formula; symmetry; case; functional; result
Si1 Te3; P3_2; without spin polarization; r²SCAN+rVV10; "density 5.04 g/cm³; E_coh 3.12 eV atom⁻¹"
Ga1 V1; P4/mmm; -; r²SCAN; formation enthalpy -0.3 eV atom⁻¹
Al2 N2 O3 Sc1 Y1; Cmcm; -; HSE06; calculated Eg 3.0 eV
Ag2 In1 O6 Sb1; Pnnn; -; PET-OMat, harmonic, on a structure that the potential relaxed and DFT didn't; "wavenumber of the lowest-lying q = 0 optical phonon computed with an ML potential (negative for an unstable mode) 53 cm-1; highest Γ-point phonon frequency without LO-TO splitting (machine-learning potential) 629 cm-1; lowest vibrational wavenumber among modes that double the unit cell (machine-learned force field, negative when imaginary) 48 cm-1; frequency of the most unstable phonon mode with a machine-learned interatomic potential (negative, or 0 if all modes are stable) 0 cm-1; highest phonon wavenumber calculated with a machine-learning force field 629 cm-1; MLIP-predicted mean phonon wavenumber 285 cm-1"
Co1 Ge1 Sm1; P4/nmm; -; r²SCAN; "density 8.02 g/cm³; E_compound − E_competing phases 11 meV atom⁻¹; DOS(EF) 0.30 per eV per atom"
As3 Co2 Ta1; Pmn2_1; -; r²SCAN+rVV10; average volume per atom 15 Å^3/atom
Sb2 Se2 Te1; R3m; -; r²SCAN+rVV10; calculated lowest direct bandgap 0.55 eV
Cu1 Na1 Ni3 O8; P6_3/mmc; -; r²SCAN+U; bulk modulus B0 67 GPa